Computed values

| crystal | system | theory | remark | result |
|---|---|---|---|---|
| amorphous In-Ga-Zn oxide (In:Ga:Zn = 1:3:2) | O atom (bonded to 1 In, 1 Ga and 2 Zn; 2.01 Å from the defect) at interstitial H (charge +1; as a hydroxyl; nearest metals Zn at 2.4 Å, Zn at 2.5 Å, In at 2.6 Å, Ga at 2.6 Å and In at 2.7 Å) | LAK on r2SCAN geometries | such values missed their lab check; a learned potential made the glass | quadrupole coupling C_Q of ¹⁷O 2.51 MHz |
| In-Ga-Zn oxide (amorphous, 2:3:1 metal atomic ratio) | O atom (bonded to 1 In and 2 Ga; 3.65 Å from the defect) at interstitial H (charge -1; as H on metal; nearest metals Ga at 1.8 Å, In at 2.0 Å, Ga at 2.8 Å, Ga at 3.0 Å and Ga at 3.2 Å) | HSE06 on r2SCAN geometries | such values missed their lab check; a learned potential made the glass; usually not the lowest form at this charge | quadrupole coupling C_Q of ¹⁷O 6.26 MHz |
| In-Ga-Zn oxide (amorphous, 1:4:1 metal atomic ratio) | O atom (bonded to 1 In and 2 Ga; 1.71 Å from the defect) at an O vacancy holding two H (charge +2; as one H on metal and a hydroxyl; the missing O was bonded to 3 Ga; nearest metals Ga at 1.8 Å, Ga at 2.4 Å, Ga at 2.8 Å, Ga at 2.9 Å and Ga at 3.1 Å) | HSE06 on r2SCAN geometries | such values missed their lab check; a learned potential made the glass | quadrupole coupling C_Q of ¹⁷O -5.81 MHz |
| amorphous In-Ga-Zn oxide (In:Ga:Zn = 1:1:2) | O atom (bonded to 2 In and 2 Zn; 3.82 Å from the defect) at interstitial H (charge -1; as a hydroxyl; nearest metals Zn at 2.5 Å, Zn at 2.5 Å, Zn at 2.6 Å, Ga at 2.7 Å and In at 2.8 Å) | HSE06 on r2SCAN geometries | such values missed their lab check; a learned potential made the glass; metals trap two of the electrons, and in HSE06 such forms are almost never as stable as charge +1; includes a lasting rearrangement of the glass | quadrupole coupling C_Q of ¹⁷O -2.40 MHz |
| amorphous In-Ga-Zn oxide (In:Ga:Zn = 2:1:3) | O atom (bonded to 2 In and 1 Ga at 1.82 to 2.29 Å), defect-free, quenched sample 2 | r2SCAN with semicore states | such values missed their lab check; a learned potential made the glass | quadrupole coupling C_Q of ¹⁷O 5.01 MHz |
| In-Ga-Zn oxide (amorphous, 3:1:2 metal atomic ratio) | O atom (bonded to 2 Ga and 2 Zn; 3.58 Å from the defect) at interstitial H (charge +1; as a hydroxyl; nearest metals Zn at 2.5 Å, In at 2.7 Å, Ga at 2.8 Å, Ga at 3.0 Å and In at 3.1 Å) | HSE06 on r2SCAN geometries | such values missed their lab check; a learned potential made the glass; the structure isn't a minimum in HSE06 | quadrupole coupling C_Q of ¹⁷O 3.17 MHz |
| amorphous In-Zn-O with In:Zn = 1:3 | O atom (bonded to 1 In and 3 Zn; 3.06 Å from the defect) (the higher in coupling of 2 such) at an O vacancy (charge +2; the missing O was bonded to 1 In and 3 Zn; nearest metals In at 2.1 Å, Zn at 2.3 Å, Zn at 2.7 Å, Zn at 3.1 Å and Zn at 3.2 Å) | HSE06 on r2SCAN geometries | such values missed their lab check; a learned potential made the glass | quadrupole coupling C_Q of ¹⁷O 3.16 MHz |
| amorphous In-Ga oxide (In:Ga = 1:5) | O atom (bonded to 2 In and 2 Ga; 2.55 Å from the defect) at an O vacancy holding one H (charge -1; as H on metal; the missing O was bonded to 1 In and 3 Ga; nearest metals Ga at 1.5 Å, Ga at 2.1 Å, Ga at 2.1 Å, In at 2.3 Å and In at 3.5 Å) | LAK on r2SCAN geometries | such values missed their lab check; a learned potential made the glass; metals trap two of the electrons, and in HSE06 such forms are almost never as stable as charge +1 | quadrupole coupling C_Q of ¹⁷O -2.28 MHz |
| amorphous InGaZnO4 with a low mass density of 5.24 g cm⁻³ | O atom (bonded to 1 In and 2 Ga; 2.87 Å from the defect) at an O vacancy holding one H (charge -1; as H on metal; the missing O was bonded to 2 Ga and 1 Zn; nearest metals Zn at 1.5 Å, Ga at 1.7 Å, Ga at 2.1 Å, In at 3.3 Å and In at 3.8 Å) | LAK on r2SCAN geometries | such values missed their lab check; a learned potential made the glass; metals trap two of the electrons, and in HSE06 such forms are almost never as stable as charge +1 | quadrupole coupling C_Q of ¹⁷O 3.07 MHz |
| In-Ga-Zn oxide (amorphous, 1:2:1 metal atomic ratio) | O atom (bonded to 1 Ga and 2 Zn; 3.86 Å from the defect) at interstitial H (charge +1; as a hydroxyl; nearest metals Zn at 2.3 Å, Ga at 2.5 Å, In at 2.7 Å, Zn at 2.8 Å and Ga at 3.0 Å) | HSE06 on r2SCAN geometries | such values missed their lab check; a learned potential made the glass; includes a lasting rearrangement of the glass | quadrupole coupling C_Q of ¹⁷O 5.82 MHz |
| In-Ga-Zn oxide (amorphous, 1:3:6 metal atomic ratio) | O atom (bonded to 1 In, 1 Ga and 1 Zn; 3.36 Å from the defect) at an O vacancy holding one H (charge -1; as H on metal; the missing O was bonded to 1 In, 2 Ga and 1 Zn; nearest metals Ga at 1.7 Å, Ga at 1.7 Å, Zn at 1.9 Å, In at 2.6 Å and Ga at 3.2 Å) | HSE06 on r2SCAN geometries | such values missed their lab check; a learned potential made the glass; metals trap two of the electrons, and in HSE06 such forms are almost never as stable as charge +1 | quadrupole coupling C_Q of ¹⁷O 5.49 MHz |
| amorphous In-Ga oxide (In:Ga = 1:1) | O atom (bonded to 3 In and 1 Ga; 3.18 Å from the defect) at interstitial H (charge -1; as H on metal; nearest metals In at 1.8 Å, Ga at 2.1 Å, In at 2.3 Å, Ga at 3.3 Å and In at 3.4 Å) | r²SCAN | such values missed their lab check; a learned potential made the glass; usually not the lowest form at this charge | quadrupole coupling C_Q of ¹⁷O 2.60 MHz; field-gradient asymmetry η 0.31 |
| In-Ga-Zn oxide (amorphous, 4:2:3 metal atomic ratio) | O atom (bonded to 1 Ga and 3 Zn; 3.26 Å from the defect) at interstitial H (charge +1; as a hydroxyl; nearest metals Zn at 2.3 Å, Zn at 2.4 Å, In at 2.7 Å, In at 2.8 Å and Ga at 2.9 Å) | r²SCAN | such values missed their lab check; a learned potential made the glass; the structure isn't a minimum in HSE06; includes a lasting rearrangement of the glass | quadrupole coupling C_Q of ¹⁷O 3.43 MHz; field-gradient asymmetry η 0.70 |
| In-Ga-Zn oxide (amorphous, 3:2:1 metal atomic ratio) | O atom (bonded to 3 In and 1 Ga; 2.77 Å from the defect) at an O vacancy holding one H (charge +1; as H on metal; the missing O was bonded to 3 In and 1 Ga; nearest metals Ga at 2.1 Å, In at 2.2 Å, In at 2.3 Å, In at 2.6 Å and Zn at 3.6 Å) | HSE06 on r2SCAN geometries | such values missed their lab check; a learned potential made the glass; the sign means little, as η is near 1 | quadrupole coupling C_Q of ¹⁷O 1.99 MHz |
| amorphous In-Zn oxide (In:Zn = 2:1) | O atom (bonded to 2 In and 1 Zn; 2.92 Å from the defect) at interstitial H (charge -1; as a hydroxyl; nearest metals In at 2.5 Å, In at 2.8 Å, In at 2.8 Å, In at 3.1 Å and In at 3.4 Å) | HSE06 on r2SCAN geometries | such values missed their lab check; a learned potential made the glass; metals trap two of the electrons, and in HSE06 such forms are almost never as stable as charge +1; includes a lasting rearrangement of the glass | quadrupole coupling C_Q of ¹⁷O 5.27 MHz |
| In-Ga-Zn oxide (amorphous, 4:1:1 metal atomic ratio) | O atom (bonded to 2 In and 1 Ga; 2.76 Å from the defect) at an O vacancy holding two H (charge 0; as two H on metals; the missing O was bonded to 3 In and 1 Ga; nearest metals In at 2.2 Å, In at 2.2 Å, In at 2.2 Å, Ga at 2.3 Å and In at 3.1 Å) | r²SCAN | such values missed their lab check; a learned potential made the glass | quadrupole coupling C_Q of ¹⁷O 4.65 MHz; field-gradient asymmetry η 0.23 |
| amorphous In-Ga-Zn oxide (In:Ga:Zn = 3:1:1) | O atom (bonded to 2 In and 1 Ga at 1.82 to 2.13 Å), defect-free, quenched sample 4 | r²SCAN | such values missed their lab check; a learned potential made the glass | quadrupole coupling C_Q of ¹⁷O 5.16 MHz; field-gradient asymmetry η 0.31 |
| In-Ga-Zn oxide (amorphous, 1:1:4 metal atomic ratio) | O atom (bonded to 1 Ga and 2 Zn; 3.11 Å from the defect) at interstitial H (charge -1; as a hydroxyl; nearest metals Zn at 2.2 Å, Zn at 2.4 Å, Zn at 2.4 Å, Ga at 2.6 Å and In at 2.9 Å) | HSE06 on r2SCAN geometries | such values missed their lab check; a learned potential made the glass; it may ionize in a larger cell; metals trap two of the electrons, and in HSE06 such forms are almost never as stable as charge +1 | quadrupole coupling C_Q of ¹⁷O 4.23 MHz |
| amorphous In-Ga-O with In:Ga = 1:2 | O atom (bonded to 3 Ga; to 1 In and 2 Ga without the defect; 2.35 Å from the defect) at an O vacancy holding one H (charge +1; as H on metal; the missing O was bonded to 4 Ga; nearest metals Ga at 1.8 Å, Ga at 2.0 Å, Ga at 2.2 Å, Ga at 2.2 Å and Ga at 3.3 Å) | LAK on r2SCAN geometries | such values missed their lab check; a learned potential made the glass | quadrupole coupling C_Q of ¹⁷O -3.30 MHz |
| amorphous Ga-Zn oxide (Ga:Zn = 1:5) | O atom (bonded to 4 Zn; 2.79 Å from the defect) at an O vacancy holding two H (charge 0; as two H on metals; the missing O was bonded to 2 Ga and 1 Zn; nearest metals Ga at 1.7 Å, Zn at 1.9 Å, Ga at 2.9 Å, Zn at 3.4 Å and Zn at 3.6 Å) | LAK on r2SCAN geometries | such values missed their lab check; a learned potential made the glass; includes a lasting rearrangement of the glass | quadrupole coupling C_Q of ¹⁷O -1.41 MHz |
| In-Ga-Zn oxide (amorphous, 5:1:3 metal atomic ratio) | O atom (bonded to 2 In and 2 Zn; 3.89 Å from the defect) at interstitial H (charge +1; as a hydroxyl; nearest metals Zn at 2.6 Å, In at 2.8 Å, Zn at 2.8 Å, In at 2.9 Å and Ga at 3.0 Å) | HSE06 on r2SCAN geometries | such values missed their lab check; a learned potential made the glass; includes a lasting rearrangement of the glass | quadrupole coupling C_Q of ¹⁷O -2.90 MHz |
| In-Ga-Zn oxide (amorphous, 2:1:2 metal atomic ratio) | O atom (bonded to 2 In and 1 Zn; 2.76 Å from the defect) at interstitial H (charge -1; as H on metal; nearest metals Zn at 1.7 Å, Zn at 1.7 Å, In at 2.7 Å, In at 3.2 Å and Zn at 3.4 Å) | HSE06 on r2SCAN geometries | such values missed their lab check; a learned potential made the glass; usually not the lowest form at this charge | quadrupole coupling C_Q of ¹⁷O 5.97 MHz |
| amorphous Ga-Zn-O with Ga:Zn = 1:2 | O atom (bonded to 2 Ga and 1 Zn at 1.82 to 1.98 Å) (the lower in coupling of 2 such), defect-free, quenched sample 1 | r²SCAN | such values missed their lab check; a learned potential made the glass | quadrupole coupling C_Q of ¹⁷O 4.60 MHz; field-gradient asymmetry η 0.69 |
| In-Ga-Zn oxide (amorphous, 10:1:1 metal atomic ratio) | O atom (bonded to 3 In; 3.46 Å from the defect) at an O vacancy (charge +2; the missing O was bonded to 3 In; nearest metals In at 2.1 Å, In at 2.3 Å, In at 2.5 Å, In at 2.9 Å and In at 3.4 Å) | r²SCAN | such values missed their lab check; a learned potential made the glass | quadrupole coupling C_Q of ¹⁷O 5.33 MHz; field-gradient asymmetry η 0.25 |